DFT results

Within rev-vdW-DF2, the surface reaction I2(ads) → 2 I(ads) on Si-terminated WSi2(112) (tetragonal phase) (remark: the saddle is mainly another motion than the bond's breaking) is found to have a breaking I–I bond length in the transition state of 3.06 angstrom, an imaginary frequency of the transition state (magnitude, rigid slab) of 9 cm^-1, a total net Bader charge of the adsorbed species in the TS geometry of -0.50 e and a zero-point energy contribution to the forward activation barrier of 0.00 eV.
Within rev-vdW-DF2, the reaction I2* → 2 I* on Al-terminated γ-TiAl(110) (remark: the saddle is mainly another motion than the bond's breaking) is found to have a breaking I–I bond length in the transition state of 3.02 angstrom, an imaginary frequency of the transition state (magnitude, rigid slab) of 42 cm^-1, a total net Bader charge of the adsorbed species in the TS geometry of -0.72 e and a zero-point energy contribution to the forward activation barrier of 0.00 eV.